Ga2GeO5 in P-1 was studied in DFT (r2SCAN), where its bulk modulus equals 157 GPa. D019 ZrNi3 in P6_3/mmc was studied in DFT (r2SCAN), where its bulk modulus equals 188 GPa. Within r2SCAN+rVV10, (SF3)(BF4) in I23 is found to have a bulk modulus of 5 GPa. Within DFT (r2SCAN), Hg2TaNbO6 in Ima2 is found to have a bulk modulus of 119 GPa. InRhS3 (indium rhodium sulfide) in I4_1/amd was studied in DFT (r2SCAN), where its bulk modulus equals 78 GPa. Within DFT (r2SCAN), BaAg6Al4Ge2O12 in C2/m is found to have a bulk modulus of 132 GPa. Within DFT (r2SCAN), CaDy2Ta2WN6 in C222_1 is found to have a bulk modulus of 260 GPa. LiPt5Cu2Zn2H2 in P4/mmm was studied in DFT (PBEsol), where its bulk modulus equals 181 GPa. Within r2SCAN+rVV10, eulytine (Bi4Si3O12) is found to have a bulk modulus of 73 GPa. NaAgZn4Sc2O8 in R-3m was studied in DFT (r2SCAN), where its bulk modulus equals 133 GPa. LiCuO2 (lithium copper oxide) in P2_1/c was studied in r2SCAN+U, where its bulk modulus equals 88 GPa. Within DFT (r2SCAN), WRe8Ir in Amm2 is found to have a bulk modulus of 379 GPa. Within DFT (r2SCAN), Hf3NbN4 (hafnium niobium nitride) in Pm-3m is found to have a bulk modulus of 291 GPa. MgBe4Te4S in R3m was studied in r2SCAN+rVV10, where its bulk modulus equals 60 GPa. Se2S in C2 was studied in r2SCAN+rVV10, where its bulk modulus equals 19 GPa. Within DFT (r2SCAN), TaNiGa in Cmcm is found to have a bulk modulus of 209 GPa.